First-principles data

## Ta$_{4}$SiTe$_{4}$ (P4/m)
r2SCAN+rVV10 results
density: 7.90 g/cm³
cohesive energy: 5.91 eV/atom
states at Fermi level: 0.094 per eV per atom

## YOF (P2$_{1}$/c)
DFT-r2SCAN results
density: 4.84 g/cm³
energy above competing phases: 6 meV/atom
cohesive energy: 6.82 eV/atom
expt.: YOF (rhombohedral, R-3m): density 5.23 g/cm³ (powder, X-ray density, X-ray diffraction)

## TlLa$_{4}$AlTiTa$_{4}$O$_{20}$ (P$\bar{1}$)
DFT-r2SCAN results
density: 6.72 g/cm³
cohesive energy: 6.98 eV/atom

## SrBe2As2 (P-3m1)
DFT-r2SCAN results
density: 4.44 g/cm³
energy above competing phases: 15 meV/atom
cohesive energy: 3.75 eV/atom

## Tl$_{3}$VO$_{4}$ (I$\bar{4}$3m)
DFT-r2SCAN results
density: 7.92 g/cm³
energy above competing phases: 88 meV/atom
cohesive energy: 4.38 eV/atom

## Hf$_{16}$Ag$_{8}$SiTe$_{7}$ (P4mm)
DFT-r2SCAN results
density: 10.71 g/cm³
energy above competing phases: 63 meV/atom
cohesive energy: 4.99 eV/atom
states at Fermi level: 0.27 per eV per atom

## Zr$_{5}$HgC$_{4}$ (R$\bar{3}$m), spin-paired calculation
DFT-r2SCAN results
density: 7.71 g/cm³
cohesive energy: 6.80 eV/atom
states at Fermi level: 0.217 per eV per atom

## BiCu16Zn7AlSi7Te32 (Cm)
HSEsol results
density: 5.87 g/cm³
energy above competing phases: 22 meV/atom